Calculated properties

According to DFT-r2SCAN, Th₃IrSe₂ [C2/m] has a net magnetic moment of 0.00 μB per atom.
At the r²SCAN+rVV10 level, Ho₅TeS₄ [R3̄m] shows a formation energy of -2.14 eV per atom.
According to DFT-r2SCAN, Fe₅Cu₄ [I4/mmm] has a formation energy of 0.13 eV per atom.
At the r²SCAN+U level, KCu2Mg2V3O12 [C2/c] shows a formation energy of -2.24 eV per atom.
According to r²SCAN+rVV10, Cd₂TeS [P3m1] has a formation energy of -0.60 eV per atom.
According to DFT-r2SCAN, the AgCuHgSiS₄ (010) surface [Pc] has an ionization potential of 5.39 eV.
At the r²SCAN+rVV10 level, RbNbSe₃ [Cmc2₁] shows a formation energy of -1.12 eV per atom.
At the r²SCAN+rVV10 level, In2Te2S [R3m] shows a net magnetic moment of 0.00 μB per atom.
At the DFT-r2SCAN level, scheelite-type calcium selenate shows a bulk modulus of 88 GPa.
According to r²SCAN+rVV10, the Pt₇Au₂ (21̄1̄1) surface [P3̄1m] has a work function of 5.74 eV.
At the r²SCAN with independent particles and HSE06's gap, at long wavelengths level, CaSn₂O₃ [Pnma] shows a long-wave birefringence by independent particles of 0.059 and a long-wave refractive index by independent particles of 2.24.
According to DFT-r2SCAN, Y₄BiSe₂ [Cmcm] has a net magnetic moment of 0.00 μB per atom.
According to Boltzmann equation in r²SCAN, lanthanum stannate pyrochlore has a share of the lattice thermal conductivity that is tunnelling between modes at 300 K by the Boltzmann equation in r2SCAN of 6.00 %, a ratio of the best direction's lattice thermal conductivity to the worst's at 300 K by the Boltzmann equation in r2SCAN of 1.00, a lattice thermal conductivity in r2SCAN at 300 K in the worst direction of 7.44 W/(m K), a mean width of the phonons, as a share of their frequency, at 300 K by the Boltzmann equation in r2SCAN of 2.10 % and a mean lattice thermal conductivity at 300 K by the Boltzmann equation in r2SCAN of 7.44 W/(m K).
At the DFT-HSE06 level, wurtzite TlAs shows a theoretical band gap of 0.00 eV.
At the DFT-PBEsol level, ZrTa₂C₃ [P3̄m1] shows a bulk modulus of 307 GPa.
According to DFT-r2SCAN, the Ni₆SiAs (113) surface [P4/mmm] (without spin polarization) has a surface energy of 1.79 J/m².